Computed values

At the DFT (PBE) level, ZrNiGe2Si2 in F222 shows a density of states within about 0.2 eV of the Fermi level of 0.585 states/eV per atom.

According to DFT (PBEsol), AsAlNSb in R3m (same cell size and shape as InAlNSb) has a density of states within about 0.2 eV of the Fermi level of 0.442 states/eV per atom, a mean Fermi velocity of 6.417 10⁵ m/s, a Drude plasma energy (mean over directions) of 4.978 eV, a Drude plasma energy (in the basal plane) of 4.853 eV, a Drude plasma energy (along c) of 5.219 eV and a resistivity times mean free path, ρλ (mean over directions) of 14.11 10⁻¹⁶ Ω m².

At the AM05 level, Zr2CN in C2/m shows a density of states within about 0.2 eV of the Fermi level of 0.255 states/eV per atom.

According to DFT (PBEsol), KIn2CAs in P4mm (remark: doubtful) has a density of states within about 0.2 eV of the Fermi level of 0.239 states/eV per atom.